* ordered Ga0.5Al1.5O3 in R3, zinc at the aluminum position (ZnAl) (site 1 of 3), 1 in 12: GGA-PBE net μ_spin per cell 1 Bohr magnetons, highest spin magnetic moment among all atomic sites 0.117 Bohr magnetons
* Sn2GeS2Se4 in Cm, sheet, 1 layer: DFT-LDA (remark: doubtful) CBM depth below vacuum 5.46 eV
* LiCo3Fe3Si3Ge in R3m: PET-OMat-S (machine-learned potential) K_0 169 GPa
* Hf4Se4Te3S in P3m1, freestanding sheet, 1 layer: optB88-vdW (remark: doubtful) ionisation energy 5.16 eV
* zirconium molybdenum oxide (ZrMo2O8) in P-3m1, freestanding sheet, 2 layers: r²SCAN+D3(BJ) harmonic average of the effective mass of holes over crystal directions 4.923 m0
* lithium silver tantalum oxide (LiAgTa2O6) in R32: r2SCAN meta-GGA electron effective mass 0.63 m0
* SrZn2As2 in P-3m1, (11-20) surface, 6.4 Å film: optB88-vdW (remark: doubtful: it includes the strain energy of another functional's geometry) surface energy γ 0.80 J m⁻²
* CdSn5O6 in Pmm2, sheet, 2 layers: PBE+D3(BJ) cleaving energy 0.65 J m⁻²
* hafnium titanium vanadium oxide (HfTi2VO8) in Cm: WC highest spin magnetic moment among all atomic sites 0.920 Bohr magnetons
* aluminum nitride (AlN), freestanding sheet: MS2 ionisation energy 5.41 eV
* TiSi2-type TiGe2, neutral vacant titanium site (VTi), 36-atom cell, Ti-rich: DFT-LDA energy of formation 3.39 eV
* RuCuAl in F-43m, (110) surface, 7.9 Å film: PW91 electron work function 4.51 eV
* Cs2CdF4 in I4/mmm, (001) surface, 7.4 Å film: GGA-PBE ionisation energy 5.39 eV
* hafnium tantalum carbide (Hf2Ta3C5) in I4/mmm: GGA-PBE lowest zone-centre optic mode frequency (negative when imaginary) 93.31 1/cm
* Sn2GeSi3N8 in R3m: PET-MAD-S 1.6 (machine-learned potential) elastic stiffness constant C44 145.7 GPa, Poisson's ratio (Hill) 0.229, hardness (Vickers, empirical estimate) 23.74 GPa, longitudinal wave speed c_L in a polycrystal 8.667 km s⁻¹, isotropic aggregate V_S 5.141 km s⁻¹, Debye temperature Θ_D from the average sound velocity 784.3 K
* Ge2Sb4SeTe7 in P1, cadmium at the antimony position (CdSb) (site 3 of 4), 1 in 8: SevenNet-l3i5 (machine-learned potential) (remark: doubtful: it includes the strain energy of another functional's geometry) substitution energy -0.36 eV
* Bi, slab cut parallel to the (0001) plane, about 8 Å thick, with Sn for the outermost Bi: GGA-PBEsol mean nearest-neighbor separation 2.959 angstrom, thickness between the outermost atoms 5.268 angstrom, shortest interatomic distance between a substituted site and the remainder of the film 2.959 angstrom
* calcium aluminum arsenide (CaAlAs) in P3m1, (11-20) face, 9.9 Å film: DFT-LDA ionisation energy 3.64 eV
* HgPdCs2I5Cl in Fmm2: GGA-PBE (remark: doubtful) harmonic average of the effective mass of holes over crystal directions 1.307 m0
* BeGeAsP in Pm: GGA-PBE formation energy from the elements -0.17 eV/atom
* Ta2Si3C5 in R3m, neutral vacant silicon site (VSi) (site 1 of 3), 40-atom cell, from the pure elements: GGA-PBEsol energy of formation 4.60 eV
* Ge4SnSiN8 in Pm: MS2 (remark: doubtful: it includes the strain energy of another functional's geometry) energy relative to the composition-weighted average of Ge2SiN4 and Ge2SnN4 in their Pm forms 32.52 meV/atom
* Si2C3 in I-4m2, B substituting for C (site 4 of 4), 16.7% B: GGA-PBE unit cell dimension a 2.966 angstrom, unit-cell parameter c 22.48 angstrom, average distance from the dopant site to its 4 nearest neighbors 2.010 angstrom, relative change in mean atomic volume 3.571 %
* tungsten nitride (WN) in P63mc, (10-10) face, 5.1 Å film: r2SCAN meta-GGA electron work function 4.93 eV; vs experiment: WN (phase not stated): work function 5 eV
* CaFCl(11-20) in P63/mmc, 5.9 Å film: PBE+D3(BJ) (remark: doubtful: it includes the strain energy of another functional's geometry) surface energy γ 0.80 J m⁻²
* rubidium tin oxide (Rb2SnO2) in P212121: PBE0@PBE calculated lowest direct bandgap 3.780 eV
* Ti2CuAl in Cmmm, neutral Ti-on-Al antisite, 32-atom cell: revTPSS average DOS within approximately ±0.4 eV of the Fermi level 0.983 states/eV per atom
* hexagonal close-packed Os(10-10), 14.2 Å film: PET-OMat-S (machine-learned potential) surface energy γ 3.26 J m⁻²
* GeSb2Se4 in R3m: HSE06 hybrid DFT (remark: doubtful: the step to a band edge, which was taken from another method's bands, may not hold here) calculated largest energy gap near the Fermi level 0.409 eV, calculated E_LUMO − E_HOMO 0.409 eV
* TiNbB2 in Amm2, (010) surface, 6.5 Å film: GGA-PBEsol average DOS within approximately ±0.2 eV of the Fermi level 0.769 states/eV per atom
* vanadium ruthenium oxide (VRuO4) in P21/c, (010) face, 7.1 Å film: DFT-LDA mean nearest-neighbor separation 1.831 angstrom, slab thickness between the outermost nuclei 6.338 angstrom, minimum atomic pair distance r_min 1.696 angstrom
* PbCdSSe(11-20) in R3m, 6.1 Å film: HSE06@PBE ionisation energy 5.64 eV